RuCp2 adsorbed on hydroxylated β-Ga2O3(010), with 5.8 terminal OH and 5.8 bridging OH per nm², intact molecule, surface coverage 0.73 nm^-2
functional: r2SCAN+rVV10
shortest nonbonded distance from adsorbate C to surface Ga: 3.00 Å
largest change in Ru-C bond length on adsorption: 0.021 Å